Computed values

GGA-PBEsol run on Hf2N2O [I4/mmm] finished: average volume per atom = 17.1 Å³/atom
HSE06 run on ordered PbGe0.75Sn0.25 [P3m1] finished: wavenumber of the lowest-lying optical phonon at the Brillouin zone centre (negative if imaginary) = 16.86 cm-1
rSCAN run on ordered Cs1.5K0.5S [P-4m2] finished: directionally averaged hole effective mass (harmonic mean) = 2.177 m₀
PET-OMat-S (machine-learned potential) run on NbZn3Pt4 [I4/mmm] finished: aggregate shear-wave velocity VS = 1.827 km/s, Debye temperature from elastic wave velocities = 247.4 K
r²SCAN run on Co3AgC [Pm-3m] (remark: doubtful) finished: ΔEf = 0.22 eV atom⁻¹
GGA-PBEsol run on HfZrSbN [P-6m2] finished: density of states N(E) averaged over approximately EF ± 0.2 eV = 0.460 states/eV per atom, Voigt–Reuss–Hill shear modulus = 65.00 GPa, Hill Young's modulus EH = 171.9 GPa, C11 = 203.6 GPa, C12 = 128.5 GPa, C13 = 133.3 GPa
GGA-PBEsol run on ordered Hf0.5Zr1.5Hg [P4mm] finished: wavenumber of the lowest-lying optical phonon at the Brillouin zone centre (negative if imaginary) = 59.08 cm-1
MACE-MPA-0 (machine-learned potential) run on Be3Mn3Se4Te2 [P3m1] (remark: not the ground state) finished: ΔEf = -0.38 eV atom⁻¹